When the gas-phase reaction MoOCl4 + Si(NH2)(OSiH3)3 → Mo(OSi(OSiH3)3)(NH2)Cl4 (second reactant: a molecular model of an amino group on oxide; surface modeled: silicon oxynitride) is calculated with transition-state theory with Eckart tunneling on PW6B95-D3(BJ)//ωB97X-D3(BJ) (ωB97X-V for some structures) (remark: not checked against measurements), the common logarithm of the high-pressure limiting rate coefficient in cm³ molecule⁻¹ s⁻¹ at 100 °C is -27.2, the common logarithm of the high-pressure limiting rate coefficient in cm³ molecule⁻¹ s⁻¹ at 200 °C is -25.2, the common logarithm of the high-pressure limiting rate coefficient in cm³ molecule⁻¹ s⁻¹ at 300 °C is -23.8 and the common logarithm of the high-pressure limiting rate coefficient in cm³ molecule⁻¹ s⁻¹ at 400 °C is -22.8. When the gas-phase abstraction InCl3 + SiH3 → InCl2 + SiH3Cl is calculated with transition-state theory with Eckart tunneling on ωB97M-V//ωB97X-D3(BJ) (remark: overstated, as the saddle lies below the reactants), the common logarithm of the high-pressure limiting rate coefficient in cm³ molecule⁻¹ s⁻¹ at 100 °C is -9.6, the common logarithm of the high-pressure limiting rate coefficient in cm³ molecule⁻¹ s⁻¹ at 200 °C is -10.2, the common logarithm of the high-pressure limiting rate coefficient in cm³ molecule⁻¹ s⁻¹ at 300 °C is -10.6 and the common logarithm of the high-pressure limiting rate coefficient in cm³ molecule⁻¹ s⁻¹ at 400 °C is -10.9.